DFT results

r2SCAN gives ordered Mg₁.₅Hg₀.₅OS (C2) a calculated band gap of 1.6 eV.